Calculated properties

* tetragonal BaCrS2 [P4/nmm, No. 129]: r²SCAN Re εr at 633 nm wavelength 5.0, imaginary dielectric function ε2(633 nm) 1.4
* IrPdZn5 [P4/mmm]: r²SCAN Re εr at 633 nm wavelength -9.1, imaginary dielectric function ε2(633 nm) 12
* cubic UNpFeIr [F-43m, No. 216]: r²SCAN Re εr at 633 nm wavelength 7.5, imaginary dielectric function ε2(633 nm) 44
* SrCuGa [P213]: r²SCAN Re εr at 633 nm wavelength -5.4, imaginary dielectric function ε2(633 nm) 19
* rhombohedral La3Cu2Al7 [R-3m, No. 166]: r²SCAN Re εr at 633 nm wavelength -4.3, imaginary dielectric function ε2(633 nm) 33
* monoclinic Sc2Pt2Sn [C2/c, No. 15]: r²SCAN Re εr at 633 nm wavelength 0.97, imaginary dielectric function ε2(633 nm) 19
* tetragonal Sc2ZrRu5B2 [P4/mbm, No. 127]: r²SCAN Re εr at 633 nm wavelength 5.7, imaginary dielectric function ε2(633 nm) 14
* Ni9InGe2 [P4/mmm]: r²SCAN Re εr at 633 nm wavelength -15, imaginary dielectric function ε2(633 nm) 25
* SrMgIn2Al [I-4m2]: r²SCAN Re εr at 633 nm wavelength 1.7, imaginary dielectric function ε2(633 nm) 32
* monoclinic Ba2SrYSe4 [P2/m, No. 10]: r2SCAN+rVV10 Re εr at 633 nm wavelength 2.9, imaginary dielectric function ε2(633 nm) 0.34
* tetragonal CaSc4Pt5 [P4/mmm, No. 123]: r²SCAN Re εr at 633 nm wavelength -8.1, imaginary dielectric function ε2(633 nm) 8.8
* Zr5CuPb3 [P63/mcm]: r²SCAN Re εr at 633 nm wavelength 8.8, imaginary dielectric function ε2(633 nm) 17